Compound; Symmetry; Case; Functional; Remark; Result
alpha-Al2O3; R-3c; N migration by the vacancy mechanism, path: the lowest for long-range travel, on O's site, paired with a vacancy of O, charge +1; PBEsol; "a rival form or path lies close; not checked against measurements"; "lowest principal value of the elastic dipole difference, saddle point minus orientation-averaged ground state (positive = expansive) 0.8 eV; middle eigenvalue of ΔP = P_saddle − ⟨P_ground state⟩, with ⟨ ⟩ the average over orientations (positive for lattice expansion) 10.3 eV; ΔP_max, largest principal elastic dipole of the transition state after subtracting the orientation-averaged ground-state dipole (positive for dilatation of the crystal) 16.8 eV"
organosilicate glass (SiCOH) with one methyl group to each Si (modelled as Si22C22O33H66); -; reaction Si-CH3 + NH3 → Si-NH2 + CH4 of one molecule with one Si-CH3 bond, at the bond with the lowest transition state found; rev-vdW-DF2 on r2SCAN+rVV10 geometries; "barely checked against measurements; the glass is a bond-switching model; probably about 0.2 eV too low, to judge by coupled cluster on molecules; the molecule may have easier ways to react"; ΔE‡ relative to the molecule's lowest minimum beside the bond 1.86 eV
thermal ALD of Rh on Rh(111) from Rh(CH2CHCH2)(CO)2, then NH3, then H2; -; doses: 10 Pa for 2 s then 100 Pa for 10 s then 100 Pa for 10 s, with 5 s purges; a mean-field microkinetic model on r2SCAN+rVV10//rev-vdW-DF2 (worse than guessing on published processes); "this model missed its lab check; the model has no sink for the precursor's carbon, so any that stays limits growth; the slab's lower magnetic state isn't used"; minimum temperature of the ALD window, scanned from 50 to 400 °C 125 °C
gaseous TaEtCl2; -; name: dichloro(ethyl)tantalum; binary-encounter-Bethe (BEB) theory on Hartree-Fock orbitals with an ωB97M-V threshold; "not checked against measurements; Hartree-Fock's electronic state may differ from DFT's; a ground state's spin is unsure"; "Maxwellian electron-impact ionization rate coefficient at T_e = 2 eV 5.5e-16 m³/s; Maxwellian electron-impact ionization rate coefficient at T_e = 3 eV 3.8e-15 m³/s; Maxwellian electron-impact ionization rate coefficient at T_e = 5 eV 2.4e-14 m³/s; Maxwellian electron-impact ionization rate coefficient at T_e = 10 eV 1.2e-13 m³/s"
H-terminated Si(111) surface, one H atop each top Si atom, after F substitution of 5.2 H nm⁻²; -; cell area 1.15 nm²; r2SCAN+rVV10; -; "pre-modification mean Bader charge of surface Si that becomes bonded to 1 added F 0.67 e; mean Bader charge of surface Si bonded to 1 added F, after modification 0.84 e; mean interatomic distance, prior to modification, along the Si–Si back bonds that stay intact, for surface Si binding 1 added F 2.346 Å; average backbond length to Si after the modification for surface Si bound to 1 of the added F (intact backbonds only) 2.346 Å"
hydroxyl-covered monoclinic HfO₂(001) with 7.6 bridged OH groups per nm²; -; "band of the O-H stretch of hydrogen-bonded OH bonded to two Hf (the lower in wavenumber of 2 such; one mode per cell) at the reacting site after the step O-H* + HfCl4 → O-HfCl3* + HCl, simulation cell of 1.1 nm²"; PBEsol; "such values missed their lab check in r2SCAN+rVV10; the product may have lower forms"; harmonic normal-mode frequency 2604 cm^-1
NH₃ adsorbed on the Al/Rh termination of RhAl(110); -; -; rev-vdW-DF2; -; "vibrational zero-point energy change accompanying adsorption 0.11 eV; adsorbate net charge from Bader charge analysis 0.14 e; adsorption-induced work function change at a coverage of one adsorbate per 1.01 nm² -0.86 eV; highest adsorbate normal-mode frequency (harmonic approximation) 3455 cm^-1"
gaseous Si(OMe)4; -; name: tetramethoxysilane; ωB97M-V//ωB97X-D3(BJ); -; cation relaxation energy (E_relaxed − E_neutral geometry) -0.75 eV
HF on F-precovered Mo(321) (10.8 F/nm²); -; A = 1.11 nm²; r2SCAN+rVV10//rev-vdW-DF2; the same calculation in rev-vdW-DF2 missed its lab check on clean surfaces; E_ads (negative if bound) -0.34 eV
HfSiO4; I41/amd; vacancy of O next to a vacancy of O, charge +1, spin 1/2, about C2v symmetry, nucleus: Si with 4 O at 1.62 to 1.65 Å, 5.43 Å from the atom with the most spin, mean of 2 alike; HSE06; the isotropic part lacks core polarization; "weakest principal silicon-29 hyperfine coupling -10.9 MHz; ²⁹Si A-tensor principal component of second-largest magnitude -11.0 MHz; largest-magnitude principal value of the ²⁹Si hyperfine tensor -12.4 MHz"
reduced-density amorphous InGaZnO₄ (ρ = 4.75 g cm⁻³); -; "Ga atom (neighbours O at 1.84, 1.86 and 1.87 Å; H at 1.57 Å; nearest metal Zn at 3.14 Å; 1.57 Å from the defect) at an O vacancy holding one H (charge -1; as H on metal; the missing O was bonded to 2 In, 1 Ga and 1 Zn; nearest metals Zn at 2.1 Å, Ga at 2.2 Å, In at 2.6 Å, Ga at 3.2 Å and In at 3.2 Å)"; LAK on r2SCAN geometries; "such values missed their lab check; a learned potential made the glass; it may ionize in a larger cell; metals trap two of the electrons, and in HSE06 such forms are almost never as stable as charge +1; includes a lasting rearrangement of the glass"; "⁷¹Ga quadrupolar coupling constant C_Q -15.4 MHz; EFG asymmetry parameter η 0.63"
gas-phase dissociative ionization e⁻ + BCl(NEt2) → BCl⁺ + NEt2 + 2 e⁻; -; -; B2GP-PLYP-D3(BJ)//ωB97X-D3(BJ); not checked against measurements; thermochemical reaction threshold ΔE(0 K) 13.50 eV